compound, system, method, remark, result
amorphous InGaZnO_x (In/Ga/Zn molar ratio 2/1/3), "O atom (neighbours Ga at 1.85 Å (which has 4 O), Zn at 1.87 Å (4 O), In at 2.21 Å (5 O)), defect-free, melt-quenched sample 1, broadened by 1 eV, energy scale aligned to the experimental peak of ZnO", r2SCAN with half a core hole, not checked against measurements; a learned potential made the glass, peak cross-section of the O K-edge absorption (1st of 3 peaks) 0.85 Mb; peak cross-section of the O K-edge absorption (2nd of 3 peaks) 1.05 Mb; peak cross-section of the O K-edge absorption (3rd of 3 peaks) 0.93 Mb
loss of the acetylacetonate ligand from Rh(acac)(CO)₂* to give Rh(CO)₂* + acac* on Rh(211) bearing 5.6 preadsorbed Al per nm², "1.78 nm² cell, acac: acetylacetonate", r2SCAN+rVV10//rev-vdW-DF2, "the same calculation in rev-vdW-DF2 missed its lab check on clean surfaces' barriers; the barrier may be too high, as the path starts above the reactants' lowest state; the slab's lower magnetic state isn't used; further bonds break past the saddle", energy of the transition state relative to the gas-phase reactant -4.19 eV
the reaction Rh(CH2CHCH2)(CO)2* → Rh(CO)2* + CH2CHCH2* on Al/Rh-terminated RhAl(110) precovered with 2.0 CH2CHCH2 per nm², 1.01 nm² cell, rev-vdW-DF2, this method missed its lab check on clean surfaces' barriers; the saddle has no imaginary mode on a rigid slab; the saddle is mainly another motion than the bond's breaking, "activation barrier from the adsorbed reactant 0.69 eV; energy of the transition state relative to the gas-phase reactant -2.13 eV; energy of the transition state less that on the clean surface, both relative to the gas 0.29 eV"
selenium vacancy with an added chlorine atom near the interface of amorphous HfO₂ on monolayer WSe₂, 1.6 Å from interface 1 in monolayer WSe₂, r2SCAN+rVV10, one site in one model; its depth differs with its charge; not checked against measurements, binding energy (positive if bound) relative to a free Cl atom (charge -1 before and after) 3.82 eV; binding energy (positive if bound) relative to a free Cl atom (charge -2 before and after) 4.22 eV; binding energy (positive if bound) relative to a free Cl atom (Fermi level at the CBM of monolayer WSe2) 4.17 eV